Within TASK, V_O with added N near the a-HfO2/a-In2O3 interface (within non-crystalline HfO2, 5.4 Å from interface no. 1) (remark: one site in one model; the passivant doesn't stay bonded at the defect; the defect moves or rebonds away from this site; a nearby site is lower; a lower state of another sort isn't counted; includes a wider rearrangement of the stack; an unsure charge correction; the same calculation in HSE06 missed its lab check) is found to have a transition level above valence band of amorphous In2O3 (+5/+4) of 1.09 eV.